Computed values

r²SCAN+rVV10 gives the ligand transfer F* + GaCl3 → Cl* + GaFCl2, which hands Cl to a top In atom (originally bonded to 3 O and 3 F) on fluorinated bixbyite In2O3(111), F areal density 3.4 × 10¹⁴ cm⁻² (1.78 nm² cell) a r(Cl-In) at the TS, bond formed of 4.11 Å, a r(Ga-F) at the TS, bond formed of 1.93 Å, a r(Ga-Cl) at the TS, bond broken of 2.37 Å and a lower bound on ν‡, the imaginary frequency at the saddle point of 31 cm⁻¹.